Computed values

transition-state theory on r²SCAN+rVV10 run on amorphous SiO2 with 4.1 OH per nm², methoxo(methyl)bis(methylcyclopentadienyl)hafnium adsorbed on a full inhibitor layer of acetic acid (bound by AcOH + OH* → C2H3O2* + H2O; 3.4 per nm²), 1.45 nm² cell (remark: not checked against measurements; one patch of a glass that a learned potential made; the slab has a lower form; with estimated vibrations) finished: Arrhenius Ea for molecular desorption at 250 °C = 0.75 eV, log10 of the prefactor of molecular desorption in s⁻¹ at 250 °C = 18.8, log10 k_des (k_des in s⁻¹) for desorption of the intact molecule at 150 °C = 9.7, log10 k_des (k_des in s⁻¹) for desorption of the intact molecule at 250 °C = 11.5, log10 k_des (k_des in s⁻¹) for desorption of the intact molecule at 350 °C = 12.6